With r2SCAN, we obtain for Al₈Fe₄Ho(1 1 0) surface [I4/mmm] (2 Al termination above 2 Al and HoFe₂) a work function of 4.50 eV. With r2SCAN, we obtain for a disordered solid solution of CuAl<sub>0.5</sub>B<sub>0.5</sub>Se<sub>2</sub> [#122] a mean nearest neighbour distances (Al–Se) of 2.39 Å and a mean nearest neighbour distances (B–Se) of 2.11 Å. Calculations on the (100) surface of Ba3Bi2(PO4)4 [C2/c] (ending in half a plane of Ba over O, from the bulk band edges) with r2SCAN yield an electron affinity of 0.37 eV. With r2SCAN, we obtain for the (010) surface of Y4Co2InGe4 [C2/m] (ending in Y4Co2InGe4 over Y4Co2InGe4) a work function of 3.95 eV. Calculations on the (101) surface of W3Si4 [I4/mmm] (ending in Si over W, Si, W, Si and W) with r2SCAN yield an outer atoms move out from slab middle (Si) of -0.11 Å. With r2SCAN, we obtain for a (001)-oriented surface of orthorhombic PtGe (outermost layer Ge, subsurface Pt) a work function of 4.76 eV. Calculations on N on O's site in Cd2B2O5 [P-1] (site 2i at 0.48 0.15 0.7, in the growth that favours it most) with r2SCAN with HSE06 band edges yield a formation energy with Fermi level in mid gap of 2.81 eV. With r2SCAN with HSE06 band edges, we obtain for an aluminum-on-germanium substitution (Al<sub>Ge</sub>) in Li<sub>2</sub>CaGeO<sub>4</sub> [#121] a zero phonon line (electron capture at charge 0) of 4.36 eV, a relaxation energy (electron capture at charge 0) of 1.46 eV, a mean phonon energy (electron capture at charge 0) of 60 meV, a lower bound on the Huang Rhys factor (electron capture at charge 0) of 24.4, a classical barrier to nonradiative capture (electron capture at charge 0) of 1.44 eV and an emission peak if radiative (electron capture at charge 0) of 2.90 eV. With HSE06, we obtain for an oxygen vacancy defect (Vac<sub>O</sub>) in BiO<sub>2</sub> [#15] (Wyckoff position 8f (0.09, 0.08, 0.98)) (remark: further charges may be stable) a transition level above valence band (+2/0) of 1.38 eV, a transition level below conduction band (+2/0) of 0.97 eV, a transition level above valence band (0/-2) of 2.07 eV and a transition level below conduction band (0/-2) of 0.28 eV. With r2SCAN, we obtain for a (001)-oriented surface of AgCuInF<sub>6</sub> [#15] (outermost layer a half layer of Ag, subsurface F) an outer atoms move out from slab middle (Ag) of -0.50 Å. Calculations on the beryllium-magnesium pair (Be<sub>B</sub>–Mg<sub>B</sub>) in h-BN with HSE06 (remark: Be_B–Mg_B(-2) has rearranged away from the named sites) yield a binding energy (positive if they attract) (Be_B(-1) + Mg_B(-1) → Be_B–Mg_B(-2)) of 0.03 eV. With r2SCAN+rVV10, we obtain for a (012)-oriented surface of LaScC [#59] (outermost layer LaSc, subsurface C) a tensile surface stress averaged over directions of 0.6 N/m. With r2SCAN, we obtain for the (100) surface of La4Cu3MoO12 [P21/m] (ending in O over Cu, MoO4 and 2 O) a moment within spheres of topmost atoms (Cu) of 0.59 μB. Calculations on a disordered solid solution of YMo<sub>0.5</sub>Mn<sub>0.5</sub>B<sub>4</sub> [#55] with r2SCAN yield a mixing energy of 19.9 meV/atom, an interaction parameter of 0.477 eV per shared site, a density of 5.65 g/cm³ and a volume above Vegard's law of 0.3 %. Calculations on migration of the lithium interstitial in LiVSi<sub>2</sub>O<sub>6</sub> [#15] (ion charge: 1, path: the easiest) with HSE06 on a learned potential's paths yield a migration barrier of 0.59 eV. With r2SCAN, we obtain for a (100)-oriented surface of Sr<sub>2</sub>Ir(OH)<sub>8</sub> [#14] (outermost layer H (out of OH), subsurface O, H, O (out of OH) and Sr, from the bulk band edges) an electron affinity of 3.75 eV. Calculations on a (121)-oriented surface of D1a WNi<sub>4</sub> (outermost layer WNi<sub>4</sub>, subsurface WNi<sub>4</sub>) with r2SCAN yield a surface energy of 2.63 J/m². Calculations on Zr on Sc's site in Sc3GaO6 [R-3] with r2SCAN with HSE06 band edges (remark: further charges may be stable) yield a zero phonon line (hole capture at charge 0) of 5.43 eV, a relaxation energy (hole capture at charge 0) of 0.79 eV, a mean phonon energy (hole capture at charge 0) of 76 meV, a lower bound on the Huang Rhys factor (hole capture at charge 0) of 10.5, a classical barrier to nonradiative capture (hole capture at charge 0) of 6.75 eV and an emission peak if radiative (hole capture at charge 0) of 4.63 eV. With r2SCAN with HSE06 band edges, we obtain for a fluorine-on-sulfur substitution (F<sub>S</sub>) in Ga<sub>2</sub>SiS [#122] an emission width at 300 K (hole capture at charge 0) of 0.44 eV. With r2SCAN, we obtain for a (001)-oriented surface of RhSi<sub>3</sub>P<sub>3</sub> [#4] (outermost layer P, subsurface SiP) an outer atoms move out from slab middle (P) of -0.01 Å. With r2SCAN, we obtain for a neutral tantalum vacancy defect (Vac<sub>Ta</sub>) in orthorhombic ZnTa<sub>2</sub>O<sub>6</sub> (Ta-rich chemical potential, lattice site 4c, frac. coords. [0, 0.44, 0.25]) a unrelaxed formation energy of 19.24 eV and a change of net moment of 1 μB. Calculations on Ga on Ge's site in beta-Ge3N4 [P63/m] with r2SCAN with HSE06 band edges (remark: further charges may be stable) yield an emission width at 300 K (electron capture at charge 0) of 0.53 eV. With r2SCAN+U, we obtain for the (001) surface of FeSnF4 [P-1] (ending in Sn over 2 F, from the bulk band edges) an ionization potential of 4.98 eV. Calculations on a neutral lanthanum vacancy defect (Vac<sub>La</sub>) in LaIn<sub>2</sub> [#74] (at the La-rich extreme) with r2SCAN yield a formation energy of 2.71 eV.